CsKTeCl6 (space group F-43m) by revPBE+D3 (remark: doubtful: the cell and its end members may not have kept one structure) -> E_mix (ref. Cs₂TeCl₆ and K₂TeCl₆, both Fm3̄m) 9.879 meV atom⁻¹